First-principles data

With DFT-LDA, we obtain for ML SiTe (structure type: SnS) (diagonal polar distortion, relaxed lattice parameters) (remark: not checked against measurements; the gap closes away from the polar form, so it's sensitive to the k-mesh; the gap closes, so it's sensitive to the k-mesh) an energy referenced to the polar state of 7.59 meV per 4-atom cell.